Computed values

trigonal B2Al4P5As (P3m1); mTASK; hole effective mass (harmonic mean over directions) 0.404 m₀
tetragonal K2CdSiTe4 (I-42m); DFT (PBEsol) (remark: doubtful); hole effective mass (harmonic mean over directions) 0.649 m₀
Sc4S3O5 (Cm); DFT (r2SCAN) (remark: doubtful); hole effective mass (harmonic mean over directions) 1.012 m₀
rhombohedral Be3ZnS3Te (R3m); PBEsol+U; hole effective mass (harmonic mean over directions) 0.393 m₀
monoclinic Sr2CAs2ClBr (Cm); DFT (r2SCAN); hole effective mass (harmonic mean over directions) 0.738 m₀
trigonal KPbTlBr6 (P312); hybrid DFT (HSE06) (remark: doubtful); hole effective mass (harmonic mean over directions) 4.182 m₀
rhombohedral SrPbF4 (R-3m); PBEsol+D3; hole effective mass (harmonic mean over directions) 4.707 m₀
monoclinic NaLiAu2F8 (C2/m); DFT (PBEsol) (remark: doubtful); hole effective mass (harmonic mean over directions) 3.434 m₀
MgAs2 (I4122); WC; hole effective mass (harmonic mean over directions) 0.241 m₀
Na2HfBrI5 (I4mm); DFT (r2SCAN) (remark: doubtful); hole effective mass (harmonic mean over directions) 1.077 m₀
orthorhombic Na3Sr2CaAsSb2 (Amm2); PBEsol+D3(BJ); hole effective mass (harmonic mean over directions) 0.233 m₀; energy relative to the composition-weighted average of Na3Sr3AsSb2 and Na3Ca3AsSb2 in their P-62m forms 0.853 meV/atom
tetragonal NaK2Br3 (I4/mmm); DFT (PBEsol); hole effective mass (harmonic mean over directions) 1.315 m₀; G_VRH 8.89 GPa; Young's modulus (Voigt–Reuss–Hill average) 22.63 GPa; elastic stiffness coefficient c11 27.39 GPa; elastic stiffness coefficient c12 16.30 GPa
BaCdO2 (R-3m); HLE16; hole effective mass (harmonic mean over directions) 1.219 m₀
La2Ti2O7 (C2/m); DFT (r2SCAN) (remark: doubtful); hole effective mass (harmonic mean over directions) 1.609 m₀
trigonal GaB2NP2 (P3m1); SCAN; hole effective mass (harmonic mean over directions) 0.371 m₀
triclinic K2InBiIBr5 (P1); DFT (PBEsol); hole effective mass (harmonic mean over directions) 0.259 m₀; G_VRH 4.57 GPa; Young's modulus (Voigt–Reuss–Hill average) 12.47 GPa; Γ-point frequency of the computational cell's topmost phonon branch 142.9 cm^-1; energy relative to the composition-weighted average of K2InBiBr6 and K2InBiI6 in their R3 forms 0.849 meV/atom; Poisson's ratio (Hill) 0.364
monoclinic In3Al3GaSbAs6 (Cm); DFT (r2SCAN); hole effective mass (harmonic mean over directions) 0.315 m₀; Γ-point frequency of the computational cell's topmost phonon branch 349.0 cm^-1; energy relative to the composition-weighted average of In3Ga4SbAs6 and In3Al4SbAs6 in their Cm forms -3.061 meV/atom
triclinic W2O2I5Br3 (P1); r2SCAN+rVV10 (remark: doubtful); hole effective mass (harmonic mean over directions) 0.780 m₀
tetragonal CaZnO2 (I41/amd); DFT (PBEsol) (remark: doubtful); hole effective mass (harmonic mean over directions) 1.129 m₀
SrCaNBr (P2/m); rev-vdW-DF2 (remark: doubtful); hole effective mass (harmonic mean over directions) 2.143 m₀
orthorhombic Ag2FeSiS4 (Fmm2); DFT (r2SCAN) (remark: doubtful); hole effective mass (harmonic mean over directions) 4.998 m₀
monoclinic Sr6SeSTe4 (C2/m); DFT (r2SCAN); hole effective mass (harmonic mean over directions) 0.439 m₀; Γ-point frequency of the computational cell's topmost phonon branch 193.8 cm^-1; energy relative to the composition-weighted average of Sr3SeTe2 and Sr3STe2 in their P-3m1 forms 1.119 meV/atom
Pb2AlNbO6 (Pmm2); DFT (PBEsol); hole effective mass (harmonic mean over directions) 0.463 m₀; G_VRH 87.60 GPa; Young's modulus (Voigt–Reuss–Hill average) 221.7 GPa; Poisson's ratio (Hill) 0.266; longitudinal sound speed in the polycrystalline material 5.652 km/s
tetragonal ZnIn2SnP4 (I-42m); MGGAC; hole effective mass (harmonic mean over directions) 0.248 m₀
hexagonal Ca4Nb2O9 (P63/m); DFT (PBEsol); hole effective mass (harmonic mean over directions) 2.311 m₀; G_VRH 49.55 GPa; Young's modulus (Voigt–Reuss–Hill average) 128.5 GPa; elastic stiffness coefficient c11 213.0 GPa; elastic stiffness coefficient c12 105.2 GPa
trigonal Sc2O2Se (P-3m1); rSCAN; hole effective mass (harmonic mean over directions) 0.502 m₀
Al3NP2 (Imm2); HLE17; hole effective mass (harmonic mean over directions) 0.594 m₀
monoclinic La2Sr2S3OCl2 (Pm); DFT (r2SCAN) (remark: doubtful); hole effective mass (harmonic mean over directions) 2.890 m₀
rhombohedral CsRb2Au3As2 (R-3m); PBEsol+D3; hole effective mass (harmonic mean over directions) 0.583 m₀
tetragonal Cs2GeCl4Br2 (I4/mmm); DFT (r2SCAN) (remark: doubtful); hole effective mass (harmonic mean over directions) 1.579 m₀
monoclinic GaAl3PSb3 (Pm); DFT (r2SCAN) (remark: doubtful); hole effective mass (harmonic mean over directions) 0.312 m₀
rhombohedral CdGaSbSe (R3m); DFT (r2SCAN); hole effective mass (harmonic mean over directions) 0.097 m₀